formula, symmetry, system, method, result
intermetallic V3Mo, "Fm-3m, no. 225", -, r²SCAN, e-ph coupling constant 1.082; electronic mean free path at T = 300 K 2.820 nm
HfZr3Cu2, P4mm, -, r2SCAN+SOC, V/N 19.1 Å3/atom
TiGeO4, "Pmc21, no. 26", -, DD-r2SCANH, calculated minimum direct energy gap 5.688 eV
intermetallic IrPdCuGa, "F-43m, no. 216", at a pressure of 2.5 GPa, PET-OMat-S (machine-learned potential), min. optical phonon freq. at Γ (imag. as negative) 145.5 cm^-1
ilmenite-type CuVO3, "R-3, no. 148", -, r²SCAN, V/N 9.9 Å3/atom
GeSi5C2, "P3m1, no. 156", -, GGA-PBEsol, V/N 14.7 Å3/atom
Ga4AlPAs4, R3m, -, HSE, cell length a 3.989 Å; c 48.83 Å; crystallographic density D_x 4.713 g/cm³; mean distance to the closest neighbouring atom 2.430 Å; minimum distance from Ga to its nearest neighbors 2.420 Å; d_max from Ga to its first coordination shell 2.461 Å
barium yttrium selenide BaY2Se3, "P-3m1, no. 164", -, OFR2, formation energy per atom -2.02 eV atom⁻¹
intermetallic HfLi2, "P6/mmm, no. 191", -, PET-MAD-S 1.6 (machine-learned potential), compression modulus 51 GPa
CdSnAsBi, "I212121, no. 24", -, PET-MAD-S 1.6 (machine-learned potential), G_H 17.13 GPa; isotropic Young's modulus in the Voigt–Reuss–Hill (VRH) scheme 45.39 GPa; ω_max(Γ) of the simulation cell 200.4 cm^-1; ν (Hill average) 0.325; polycrystalline longitudinal sound velocity 3.182 km/s; isotropic aggregate V_S 1.621 km/s
Fr2BaCl4, I4/mmm, -, MS0, formation energy per atom -2.33 eV atom⁻¹
magnesium zinc cadmium oxide Mg2Zn3CdO6, "P1, no. 1", -, r²SCAN, electron effective mass 0.25 m₀
potassium copper cadmium sulfide KCuCdS2, "Cmme, no. 67", -, LDA, V/N 21.7 Å3/atom
SrScPt2Zn, I-4m2, -, GGA-PBEsol, electron-phonon resistivity at 300 K 18.3 μΩ·cm
Zr2Ti2SiGe, "Imma, no. 74", -, GGA-PBEsol, compression modulus 140 GPa
BiTeF, "R-3m, no. 166", -, r²SCAN, electron effective mass 0.16 m₀